First-principles data

With r2SCAN, we obtain for Zn incorporated on the Ga sublattice (ZnGa) in A15 Mo$_3$Ga (12.5% Zn-doped) a density of electronic states g(E) within roughly 0.4 eV on either side of the Fermi level of 0.414 states/eV per atom.